crystal  symmetry  case  theory  V/N [Å^3/atom]
orthorhombic WGe2SiO8  Immm  -  PET-MAD-S 1.6 (machine-learned potential)  9
tetragonal InCuPt2  P4/mmm  -  MACE-MPA-0 (machine-learned potential)  16
tetragonal SnLiKN2  P-4m2  -1% biaxial strain in the (100) plane  PET-OMat-S (machine-learned potential)  17
orthorhombic NiCo2Fe3  Cmmm  +1.5% biaxial strain in the (010) plane  PBE  12